Simulation summary

With LDA, we obtain for Sc3GaN4 [#47] a volume of 10.5 Å³/atom.